PET-MAD-S 1.6 (machine-learned potential) gives Ir7Rh2 in P-31m, No. 162 (remark: without LO-TO splitting) a maximum zone-center phonon frequency (no LO-TO splitting) of 195 cm⁻¹.
HSE12s predicts that Ir_Hf (q = 0) in ScHfIrRh in F-43m, No. 216 (32-atom supercell) has a DOS within ~0.4 eV of EF of 0.452 states/eV per atom.
r2SCAN gives a (110) film of Pt3Cu (about 10 Å thick ({100} on the underlying cubic axes), with Ni for the outermost Pt) a calculated band gap of 0.00 eV.
HSE06 gives a (11-20) slab of BaMoF6 (thickness ≈ 11 Å, indices referred to the ordered cell, Cl substituted for the outermost F) an electron affinity χ of 6.68 eV.
HISS predicts that IrNiCuAl(1 1 0) in F-43m, No. 216 (6.2 Å thick) has a DOS within ~0.2 eV of EF of 0.416 states/eV per atom.
PBEsol predicts that Au_Pt (10-fold site) in Fe3C-type Pt3Si (dopant: Au, 8.33%) has a DOS within ~0.4 eV of EF of 0.338 states/eV per atom.
HSE06 predicts that Cd_Bi in Pt5InBi in P4/mmm, No. 123 (substitution level 1/4) has a substitution energy of 0.63 eV.
r2SCAN+SOC predicts that the (001) surface of V3W3Mo in P-1 (12.1 Å film) has a work function of 4.15 eV.
r2SCAN+SOC predicts that Hf2Cu2GeSiBiSb in I212121, No. 24 (remark: doubtful: it includes the strain energy of another functional's geometry) has an E_form of -0.21 eV per atom.
r2SCAN+D3(BJ)-ATM gives Zr3Au2Al in Fd-3m an E_form of -0.53 eV per atom.
rev-vdW-DF2 predicts that a neutral N vacancy (next to 1 Hf and 5 Ti) in HfTi4C2N3 in C2/m (30-atom cell) has a DOS within ~0.4 eV of EF of 0.338 states/eV per atom.
PBEsol+D3(BJ) gives a sheet of SbInSeTe2 in R3m (1 layer) a calculated min. direct gap of 0.686 eV.
MS2 gives Ti_In (11-fold site) in Pd2In3 in P-3m1, No. 164 (dopant: Ti, 16.7%) a DOS within ~0.4 eV of EF of 0.404 states/eV per atom.
r2SCAN gives Co5Pt2 in C2/m, No. 12 an a of 8.203 Å, a lattice parameter b of 3.659 Å, a lattice constant c of 5.803 Å, a density of 13.21 g/cm3, a mean distance to the closest neighbouring atom of 2.549 Å and a conventional-cell β of 98.62 degrees.
r2SCAN gives Ru3Te8 in R-3, No. 148 an a of 9.351 Å and a lattice constant c of 10.88 Å.
vdW-DF2 gives In3Al2P3Sb2(0 1 0) in Cm, No. 8 (4.2 Å thick) a calculated min. direct gap of 1.688 eV.
r2SCAN predicts that La3In3Sc2O12 in R3, No. 146 has an E_form of -3.01 eV per atom.
MACE-MPA-0+D3(BJ) (machine-learned potential) gives Sc_Zn in wurtzite ZnSe (substitution level 1/24) a substitution energy of -1.46 eV.
LDA gives Ag_Sr in SrWO4 in C2/c, No. 15 (substitution level 1/4) a total spin moment ms of the cell of 1 μ_B and a largest single-site spin moment (m_max) of 0.372 μ_B.
rVV10 predicts that V_Br (q = 0) in AcBr2I in Cmcm, No. 63 (24-atom supercell) has a calculated widest band gap in the vicinity of the Fermi level of 2.332 eV and a calculated energy of the lowest unoccupied state relative to the highest occupied state of 0.196 eV.
PBEsol gives Cd_Ga in RuPdGaAl in Pmmm, No. 47 (substitution level 1/8) a DOS within ~0.4 eV of EF of 0.282 states/eV per atom.
PBEsol gives Rh3CuGa4 in P4/mmm, No. 123 a DOS within ~0.4 eV of EF of 0.352 states/eV per atom.
SOGGA gives Ru3RhAl4(1 1 0) in P4/mmm, No. 123 (10.5 Å thick) a DOS within ~0.2 eV of EF of 0.798 states/eV per atom.
PBEsol gives a (100) slab of LaNiCuSi2 (thickness: approx. 8 Å, indexing: ordered cell) a DOS within ~0.2 eV of EF of 0.632 states/eV per atom.